Crystal, Space group, Case, Method, Remark, Result
LiSi7S, "P-3m1, trigonal", -, GW (G0W0@r2SCAN), -, theoretical band gap 1.5 eV
mercury(II) molybdate, "Pmn2_1, orthorhombic", -, r2SCAN meta-GGA, -, density 6.31 g/cm³; energy above competing phases 70 meV/atom; cohesive energy 4.42 eV/atom
In2TeCl6, "Fm-3m, cubic", "gap: HSE06, wavelength: 589, thickness: 500", "r2SCAN+rVV10 with independent particles and HSE06's gap, where absorption reaches 1 per μm", "by direct transitions alone, 0.18 eV above the indirect gap", photon energy at which absorption reaches 1 per μm 3.28 eV
rock-salt scandium bismuthide, "Fm-3m, cubic", -, r2SCAN meta-GGA, -, phonon-limited resistivity at 300 K along the best direction 19.57 μΩ cm; ratio of the highest to the lowest resistivity by direction 1.00; phonon-limited resistivity at 77 K by Ziman's formula in r2SCAN 2.97 μΩ cm; rise of the phonon-limited resistivity with temperature at 300 K in r2SCAN 0.36 % per K; Drude lifetime of the electrons at 300 K in r2SCAN 40.7 fs; plasma energy in r2SCAN 2.48 eV